Calculated properties

DFT (PBEsol) gives the titanium zirconium vanadium carbide TiZrVC2 (R3m) (remark: without LO-TO splitting) a top zone-centre optical mode of 659 cm^-1.

DFT (PBEsol) gives B2 AgMg ((110) in-plane biaxial strain of +2.4%) (remark: doubtful) an energy difference ΔE with respect to the unstrained lattice of 8.474 meV per atom.

MACE-MPA-0 (machine-learned potential) gives intermetallic RuCuNb2 (P4/mmm) an elastic stiffness c44 of 60.00 GPa, a Voigt-Reuss-Hill Poisson ratio ν_VRH of 0.350, a longitudinal wave velocity of the polycrystalline aggregate of 4.788 km s⁻¹, a vt (polycrystal) of 2.302 km s⁻¹ and an elastic-constant Debye temperature TD of 307.5 K.

PET-OMAD-S (machine-learned potential) predicts that defect chalcopyrite Ga2HgTe4 has a GH of 17.19 GPa, a polycrystalline Young's modulus (Hill) of 43.08 GPa, an elastic stiffness c11 of 41.36 GPa, an elastic stiffness c12 of 18.40 GPa, an elastic stiffness c13 of 24.21 GPa and an elastic stiffness c33 of 48.35 GPa.